Simulation summary

According to PBE+rVV10L, AlIr [R-3m] (on the lattice of AlCu) has an electronic DOS in a window of about ±0.2 eV centered on the Fermi energy of 0.482 states/eV per atom and an average Fermi velocity of 7.379 10⁵ m/s.
According to DFT-PBEsol, Hg2PH [R3m, No. 160] has an electronic DOS in a window of about ±0.2 eV centered on the Fermi energy of 0.330 states/eV per atom and an average Fermi velocity of 5.188 10⁵ m/s.
According to DFT-PBEsol, FeIr6Au [P4/mmm] has an electronic DOS in a window of about ±0.2 eV centered on the Fermi energy of 1.326 states/eV per atom, a near-EF spin polarization of 30.39 % and a largest on-site spin moment of 2.471 μ_B.
According to DFT (r2SCAN), tetragonal FeZr2 (uniaxial [100] strain of +1%) has an electronic DOS in a window of about ±0.2 eV centered on the Fermi energy of 0.880 states/eV per atom, an energy relative to the unstrained structure of 0.439 meV per atom and an axial stress under uniaxial loading (tensile positive) of 0.718 GPa.